Simulation summary

Hf₂ZrV (Imm2, no. 44); PET-OMat-S (machine-learned potential); volume 21 Å³ per atom